crystal & case & theory & remark & ΔE$_{rxn}$ (separated reactants → adsorbed products) [eV] & overall energy change of reaction from isolated reactants to isolated products [eV] \\
\hline
amorphous HfO2 with 6.7 OH per nm² & reaction O-H* + Hf(NMe2)4 → O-Hf(NMe2)3* + HNMe2 (Hf(NMe2)4 = tetrakis(dimethylamido)hafnium) at a full inhibitor layer of butanoic acid (bound by nPrCOOH + OH* → C4H7O2* + H2O; 5.0 per nm²), less one molecule per cell,, 1.19 nm² cell & rev-vdW-DF2//r²SCAN+rVV10 & not checked against measurements; a surface atom is drawn up, over an unknown barrier; one patch of a glass that a learned potential made & -0.39 & -0.10 \\